First-principles data

HSE06 hybrid DFT gives the N_O–V_O complex in α-Al₂O₃ (charge +2, spin 1/2, about C1 symmetry, nucleus: Al with 4 O at 1.80 to 1.92 Å and 1 N at 1.92 Å, 1.92 Å from the atom with the most spin) (remark: the isotropic part lacks core polarization) a ²⁷Al principal hyperfine constant A_ii (smallest in magnitude) of -17.3 MHz, a ²⁷Al principal hyperfine constant A_ii (middle in magnitude) of -20.9 MHz and a ²⁷Al principal hyperfine constant A_ii (largest in magnitude) of -21.5 MHz.

RPBE//rev-vdW-DF2 gives BH₂F on Ru(0001) (remark: the same calculation in rev-vdW-DF2 missed its lab check on binding energies; a bond is so stretched that an adsorbate may be little more than its pieces) a G_ads (harmonic), 10 Pa, 200 °C of -0.53 eV, a G_ads (harmonic), 10 Pa, 300 °C of -0.30 eV and a G_ads (harmonic), 10 Pa, 400 °C of -0.06 eV.

PBE0-D3(BJ)/SMD//B3LYP-D4 predicts that Si-O bond breaking by F⁻(aq) in SiO₂ modeled as a Si(OH)F₂-OSiH₃ cluster (3 additional explicit water molecules, 1 M etchant, associative mechanism) (remark: this method missed its lab check) has a Gibbs energy of activation at 25 °C taken as the largest increase from the reactants or any preceding minimum of 67.2 kJ/mol and a decadic logarithm of the Eyring–Polanyi rate per bond in s⁻¹ at 25 °C with etchant at 1 mol dm⁻³ of 1.0.

r²SCAN+rVV10 predicts that a surface O atom (bonded to 2 Zr, and to Si of the adsorbate; 0.2 Å above the adsorbate-free surface's top heavy atom) beside reacted SiH2I2 (split into H2ISi (on O and Zr) and I (on Zr)) on clean (1̄11)-oriented monoclinic ZrO₂ surface (θ = 0.75 nm⁻²) (remark: other products may be lower) has a smallest bond length d(O–Zr) of 2.24 Å, a maximum O–Zr bond length of 2.28 Å and a r(O_surf–Si_ads) of 1.62 Å.

HSE06 on r²SCAN geometries gives P63mc 4H-SiC with 6.25% In occupancy of the C sublattice (3.0×10²¹ cm⁻³) (neutral impurity under periodic boundary conditions, hexagonal-layer site surrounded by 4 Si, site-symmetry group 3m, cell held at the undoped r2SCAN lattice, without spin-orbit coupling) (remark: not checked against measurements; another form is close in energy, and other methods may prefer it) a calculated mean energy of the minority-spin In p level in the gap (above the valence band edge) of 2.00 eV, a calculated bottom of the minority-spin In p level in the gap (above the valence band edge) of 1.91 eV, a calculated top of the minority-spin In p level in the gap (above the valence band edge) of 2.08 eV, a filling of the minority-spin In p level in the gap of 100 % and a share on In of the minority-spin In p level in the gap of 34 %.

B3LYP-D4/C-PCM with no outer waters gives the [In(OH)₃(H₂O)₃] species in an aqueous medium (singlet octahedral complex) a highest normal-mode frequency (harmonic) of 3831 cm^-1.

HSE06-D3(BJ)//r²SCAN+rVV10 gives a neutral Pb atom on Si's site in H-terminated Si(001)-(2×1) under −3.0% biaxial strain (2.22 nm² supercell) (remark: its k-points omit Γ, so the gap may be too wide) a calculated gap of the thin slab with its surface states (with Pb in the third atomic layer (between the dimer rows)) of 1.52 eV, a highest occupied level of the slab (with Pb in the third atomic layer (between the dimer rows), relative to vacuum) of -5.08 eV, a lowest unoccupied level of the slab (with Pb in the third atomic layer (between the dimer rows), relative to vacuum) of -3.56 eV, a calculated gap of the thin slab with its surface states (with Pb in the third atomic layer (under a dimer row)) of 1.52 eV, a highest occupied level of the slab (with Pb in the third atomic layer (under a dimer row), relative to vacuum) of -5.11 eV and a lowest unoccupied level of the slab (with Pb in the third atomic layer (under a dimer row), relative to vacuum) of -3.59 eV.

r2SCAN meta-GGA gives an O atom (bonded to 2 In and 2 Zn; 2.42 Å from the defect) at an O vacancy (charge +2; the missing O was bonded to 4 In; nearest metals In at 1.7 Å, In at 2.1 Å, In at 2.3 Å, In at 2.5 Å and Zn at 3.2 Å) in In-Ga-Zn oxide (amorphous, 5:1:6 metal atomic ratio) (remark: not checked against measurements; a learned potential made the glass; includes a lasting rearrangement of the glass; without the cell's charged background, about 0.2 eV higher per unit of positive charge; with the core hole its sign may differ) an initial-state oxygen 1s core-electron binding energy minus its mean value in the film without defects of 0.32 eV and an initial-state O 1s core-level binding energy shift relative to the same atom in the defect-free structure of 0.20 eV.

r²SCAN+rVV10 predicts that Cu(111)-supported Ir3 cluster (most stable configuration found, no reaction with the surface) (remark: this method missed its lab check) has a cluster binding energy per atom vs. separated adatoms on the surface (positive = bound) of 1.16 eV, a single-atom removal energy, referenced to an isolated adatom on the surface of 1.76 eV, an energy per metal atom referenced to the bulk phase of the metal of 2.23 eV and an E_b/n relative to isolated gas-phase atoms (positive = bound) of 5.35 eV.

r²SCAN molecular dynamics predicts that one impact of a neutral 8 eV He atom on clean (100) surface of tungsten (θ = 0° from the surface normal, impact parameters b_1 = 1.81 Å and b_2 = 1.89 Å (both top-layer W), T_slab = 0 K, depth = 0 at the topmost host atom, negative above) (remark: one trajectory, not a mean) has a net potential-energy increase ΔE_p after 26.5 fs of 6.41 eV, a net potential-energy increase ΔE_p after 33.8 fs of 7.42 eV, a net potential-energy increase ΔE_p after 45.9 fs of 4.41 eV, a net potential-energy increase ΔE_p after 55.9 fs of 2.11 eV, a net potential-energy increase ΔE_p after 60 fs of 1.55 eV and a net potential-energy increase ΔE_p after 67.7 fs of 1.26 eV.

optB88-vdW//rev-vdW-DF2 gives ScCp3 adsorbed on Al/Sc-terminated Al3Sc(111) (remark: the same calculation in rev-vdW-DF2 missed its lab check on binding energies) a G_ads (harmonic), 10 Pa, 200 °C of -0.15 eV, a G_ads (harmonic), 10 Pa, 300 °C of 0.13 eV and a G_ads (harmonic), 10 Pa, 400 °C of 0.40 eV.

DFT-LDA gives Sr-deficient perovskite SrTiO₃ with 1 Sr-site vacancy and 2 Sr-site Y per 8 f.u. (lowest arrangement found, stress-free, space group Pmm2, pseudocubic axes a ≤ b ≤ c, single domain at 0 K and fixed strain) (remark: the same calculation in r2SCAN+rVV10 missed its lab check; the cell is polar, so this may be a frozen ferroelectric's response; omits the quantum motion that keeps real SrTiO3 non-polar) a mean static dielectric constant ε_0 of 58.8, an ε_s along a of 73.3, a static dielectric tensor component ε_bb of 77.1 and a c-axis static κ of 26.2.

r²SCAN ΔSCF on r²SCAN+rVV10 geometries gives a surface Si atom (bonded to 4 Ti, and to 2 C and W of the adsorbate; 0.2 Å above the adsorbate-free surface's top heavy atom) beside intact adsorbed W(CO)6 on clean C54-TiSi₂(001) slab (θ = 0.64 nm⁻²) (remark: its lab check passed, but had no case like this; the thin slab distorts; the surface is metastable, as it has a lower form; at best metastable, as a reacted form is lower) a BE(Si 2p3/2) relative to the Fermi edge with single-line experimental calibration of 99.74 eV, a silicon 2p3/2 core-electron binding energy shift (ΔCEBE) from the same level in the substrate of 0.76 eV, an initial-state Si 2p3/2 chemical shift referenced to the substrate signal of 0.62 eV and a final-state term of ΔE_B(Si 2p3/2) relative to the substrate peak of 0.14 eV.

r²SCAN+rVV10//rev-vdW-DF2 predicts that the elementary step CHCC* + * → CH* + C2* on Al-terminated Al₃Ti(110) (remark: not checked against measurements) has a reaction energy with each species adsorbed separately of 0.78 eV.

transition-state theory on RPBE//r²SCAN+rVV10 gives the etch step (*CH2)2(*O)SiF + HCl(g) → (*CH2)(*O)SiClF + *CH3 (HCl breaking the Si-C back bond; CH2 in place of two of the site's O neighbours) on α-cristobalite SiO2(101) with 4.9 single silanols per nm² (1.63 nm² cell) (remark: r2SCAN+rVV10 missed its lab check on barriers) a common logarithm of the reaction frequency per free site in s⁻¹ at 25 °C, gas supplied at 1 Torr of -30.4, a common logarithm of the reaction frequency per free site in s⁻¹ at 250 °C, gas supplied at 1 Torr of -16.4, a common logarithm of the reaction frequency per free site in s⁻¹ at 600 °C, gas supplied at 1 Torr of -8.9 and a log10 of the rate constant (s⁻¹) from the adsorbed state at 25 °C of -22.6.

DFT-LDA gives Ruddlesden-Popper Sr2TiO4 ((001) film clamped to the lattice of SrMoO3, space group Fmm2, the ideal Ruddlesden-Popper cell's axes a ≤ b, single domain at 0 K and fixed strain) (remark: the same calculation in r2SCAN+rVV10 missed its lab check; functionals disagree on how polar it is; the cell is polar, so this may be a frozen ferroelectric's response; its symmetry isn't settled) a secant permittivity along the film normal between ±1 MV/cm of 16.8, an induced out-of-plane polarisation at a field of 1 MV/cm of 1.39 μC cm⁻² and an out-of-plane energy storage density at 1 MV/cm of 0.70 J/cm³.

HSE06 ΔSCF on r²SCAN geometries gives an O atom (of a hydroxyl; neighbours In at 2.11 Å (which has 6 O), In at 2.24 Å (6 O); H at 0.983 Å; 0.98 Å from the defect) at interstitial H (charge -1; as a hydroxyl; nearest metals In at 2.4 Å, In at 2.5 Å, Ga at 2.9 Å, Ga at 2.9 Å and In at 3.1 Å) in In-Ga-Zn oxide (amorphous, 4:2:3 metal atomic ratio) (remark: a learned potential made the glass; it may ionize in a larger cell; metals trap two of the electrons, and in HSE06 such forms are almost never as stable as charge +1; includes a lasting rearrangement of the glass; without the cell's charged background, about 0.2 eV higher per unit of positive charge) an O 1s XPS binding energy shift vs. the mean over O atoms in the defect-free film of 0.59 eV.

rev-vdW-DF2 predicts that pseudomorphic Ni/Au(111) (remark: the same calculation in r2SCAN+rVV10 missed its lab check on wetting; the program warned about an electronic state) has an energy released per atom on forming the first monolayer from free gas-phase atoms (positive if exothermic) of 3.86 eV.

ωB97M-V//ωB97X-D3(BJ) predicts that the abstraction reaction Ga(C₂H₅)₃ + OH → Ga(CH₃CH)(C₂H₅)₂ + H₂O in the gas phase has a ΔH_rxn at 298 K of -98.5 kJ/mol, a reaction Gibbs energy Δ_rG at 100 °C and 1 bar of -104.6 kJ/mol, a reaction Gibbs energy Δ_rG at 200 °C and 1 bar of -106.3 kJ/mol, a reaction Gibbs energy Δ_rG at 300 °C and 1 bar of -108.1 kJ/mol and a reaction Gibbs energy Δ_rG at 400 °C and 1 bar of -109.9 kJ/mol.

DFT-LDA predicts that Ruddlesden-Popper Sr3Ti2O7 with 1 Ba for Sr in 2 formula units (stress-free, space group Cmmm, the ideal Ruddlesden-Popper cell's axes a ≤ b, single domain at 0 K and fixed strain) (remark: the same calculation in r2SCAN+rVV10 missed its lab check) has a mean static dielectric constant ε_0 of 97.7, an ε_s along a of 133, a static dielectric tensor component ε_bb of 133 and a c-axis static κ of 27.4.

HSE06 ΔSCF on r²SCAN+rVV10 geometries gives an O atom (bonded to H and C) of intact adsorbed acetic acid on bare InP (110) substrate (θ = 0.68 nm⁻²) (remark: not checked against measurements; less sure, as electrons probably drifted into a level that the hole pulls down) an O 1s core-level shift with respect to the O atom bound to H and C in gaseous AcOH of -1.36 eV.

DFT (PBEsol) gives SrPdCd2 in Cmcm (r2SCAN structure, axes a < c < b) a ρλ along the a axis at constant λ of 14.0 ×10⁻¹⁶ Ω m², a b-axis ρ₀λ figure of merit in the constant-mean-free-path approximation of 24.9 ×10⁻¹⁶ Ω m², a ρ₀λ product along c (constant mean free path approximation) of 11.8 ×10⁻¹⁶ Ω m² and a resistivity-mean free path product ρλ in the constant-λ approximation (from the orientationally averaged conductivity) of 15.3 ×10⁻¹⁶ Ω m².

harmonic transition-state theory on r²SCAN+rVV10//rev-vdW-DF2 predicts that the reaction CH3OH* → CH3* + OH* on Mo(110) precovered with 6.2 Br per nm² (1.12 nm² cell) (remark: the same calculation in rev-vdW-DF2 missed its lab check on clean surfaces' barriers; a structure isn't fully relaxed) has a log10 of the forward rate constant in s⁻¹ at 200 °C of 0.0, a log10 of the forward rate constant in s⁻¹ at 300 °C of 2.4, a log10 of the forward rate constant in s⁻¹ at 400 °C of 4.1, a lg(k_rev/s⁻¹) at 300 °C, site-normalised, unit coverages of -11.4 and a log10 of the reactive sticking coefficient at 300 °C, neglecting site blocking by the layer of -6.5.

ωB97M-V/C-PCM//B3LYP-D4 predicts that the acid hydrolysis of the Si-O bond in the silicon oxynitride cluster model Si(NH₂)₃-OSiH₃ by aqueous H₃O⁺ (3 additional explicit water molecules, 1 M etchant, associative mechanism) (remark: this method missed its lab check) has a ΔG(INT3, adduct) vs. separated reactants at 25 °C of -115.4 kJ/mol, a fourth transition-state free energy with respect to infinitely separated reactants (2 hydrogen transfers, 25 °C) of -15.4 kJ/mol, a ΔG for forming the fourth intermediate, an adduct, from the isolated reactants at 25 °C of -13.0 kJ/mol, a Gibbs free energy of the fifth transition state (Si–O bond cleavage) relative to the separated reactants at 25 °C of -9.1 kJ/mol and a Gibbs free energy of the product complex relative to the separated reactants at 25 °C of -70.7 kJ/mol.

r2SCAN meta-GGA predicts that an O atom (bonded to 2 In, 1 Ga and 1 Zn; 2.60 Å from the defect) at an O vacancy holding two H (charge 0; as two H on metals; the missing O was bonded to 2 In and 2 Zn; nearest metals Zn at 2.1 Å, In at 2.2 Å, Zn at 2.6 Å, In at 3.2 Å and Ga at 3.4 Å) in amorphous InGaZnO4 of low density (5.24 g/cm³) (remark: not checked against measurements; a learned potential made the glass; includes a lasting rearrangement of the glass; with the core hole its sign may differ) has an initial-state oxygen 1s core-electron binding energy minus its mean value in the film without defects of 0.43 eV and an initial-state O 1s core-level binding energy shift relative to the same atom in the defect-free structure of -0.08 eV.

B2GP-PLYP-D3(BJ)//ωB97X-D3(BJ) gives the gas-phase DEA channel SiCl₂(AsH₃) + e⁻ → SiCl(AsH₃)⁻ (rearranged) + Cl (remark: not checked against measurements) a 0 K thermochemical threshold energy of 1.04 eV.

PBE0-D3(BJ)//ωB97X-D3(BJ) predicts that gaseous RuO2Br2 (name: dibromodioxoruthenium) has an electronic energy of the triplet state with respect to the singlet state of 0.28 eV.

rev-vdW-DF2 predicts that a Ti adatom on bare AlN(101̄0) (unreacted with the surface) (remark: the same calculation in r2SCAN+rVV10 missed its lab check) has a binding energy relative to the free atom (positive = bound) of 4.04 eV.

r2SCAN meta-GGA predicts that SnS-structured SnS in the monolayer limit (armchair-direction strain of +2%, laterally clamped, geometry optimization from a polar state) (remark: not checked against measurements) has an E_v vs. top-surface vacuum level of -5.077 eV and an E_CBM − E_vac (top side) of -3.127 eV.

r²SCAN+rVV10//rev-vdW-DF2 predicts that the dissociation of adsorbed C₂H₄ into adsorbed CH₂CH and H on CH₃C-precovered Ir(111) (3.9 CH₃C per nm²) (surface cell area 1.03 nm²) (remark: the same calculation in rev-vdW-DF2 missed its lab check on clean surfaces' barriers; any barrier to entering the layer is left out) has an E_a,app (from the gas-phase reactant) of -0.94 eV.

HSE06-D3(BJ)//r²SCAN+rVV10 gives the reaction Ga* + 3 F* + 2 Hhfac(g) → Ga vacancy + GaF(hfac)2(g) + 2 HF(g) at a top Ga atom (originally bonded to 3 F and 2 O) on fluorinated β-phase Ga₂O₃(010) with 11.6 F per square nanometre (1.37 nm² surface cell) (remark: r2SCAN+rVV10 missed its lab check on which materials etch; the surface is metastable, as it has a lower form) an overall reaction energy per atom removed of 3.36 eV.

RPA@PBEsol//r²SCAN+rVV10 gives HfCl4 adsorbed on bare GaAs(110) (coverage 0.74 per nm², intact) (remark: not checked against measurements) an E_slab+ads − E_slab − E_ads,free of -1.06 eV.